Simulation summary

Calculations on TaInBa2O6 in P4/mmm, No. 123 (-0.5% equibiaxial strain in (110)) with GGA-PBEsol (remark: doubtful) yield a mean electron mass of 0.44 m_e.
With HSE06 hybrid DFT, we obtain for a two-dimensional crystal of VS2 (remark: doubtful: the run may have ended in a false, metastable or unconverged electronic or spin state) a largest spin moment on one atom of 1.159 μB.
With HSE06@PBE, we obtain for GaAlN2 in P4/mmm (-2% uniaxial strain along [001]) a calculated band gap of 2.22 eV.
Calculations on Pb4AuPd in I422, No. 97 (-1.2% equibiaxial strain in (001)) with r2SCAN meta-GGA (remark: doubtful) yield an energy relative to the unstrained cell of 1.639 meV/atom.